Q: What does PBEsol give for Cd$_2$In$_3$AlO$_8$ (space group R$\bar{3}$m, rhombohedral)?
A: The bulk elastic modulus is 147 GPa.

Q: What does PET-OMAD-S (machine-learned potential) give for SrCd5 (space group P6/mmm)?
A: The bulk elastic modulus is 39 GPa.

Q: What does PBEsol give for Y2ScIn2 (space group Immm)?
A: The bulk elastic modulus is 62 GPa.

Q: What does PBEsol give for K$_3$Nb$_2$BiO$_9$ (space group P$\bar{3}$m1, trigonal)?
A: The bulk elastic modulus is 162 GPa.

Task: estimate the SevenNet-l3i5 (machine-learned potential) result for Ta$_5$Cr (space group P4/mmm, tetragonal).
Answer: bulk elastic modulus 205 GPa

Task: estimate the PET-OMat-S (machine-learned potential) result for Hg5S4Se (space group Imm2).
Answer: bulk elastic modulus 47 GPa

Task: estimate the PBEsol result for W$_6$AlGa$_2$C$_3$ (space group Cm, monoclinic).
Answer: bulk elastic modulus 212 GPa

Task: estimate the PBEsol result for Y$_3$Ir$_2$Au (space group P4/mmm, tetragonal).
Answer: bulk elastic modulus 121 GPa

Task: estimate the LDA result for Pb$_2$SnBr$_6$ (space group R$\bar{3}$m, rhombohedral).
Answer: bulk elastic modulus 19 GPa

Q: What does PET-MAD-S 1.6 (machine-learned potential) give for LaYAgMg (space group P4mm, tetragonal) (remark: doubtful: it relaxed to a cell whose proportions differ from the given one's by over 8%)?
A: The bulk elastic modulus is 44 GPa.

Task: estimate the PBEsol result for SnHg$_3$S$_4$ (space group P$\bar{4}$3m, cubic).
Answer: bulk elastic modulus 53 GPa

Q: What does r2SCAN give for MgCd$_2$Zn$_2$Se$_5$ (space group Imm2, orthorhombic)?
A: The bulk elastic modulus is 56 GPa.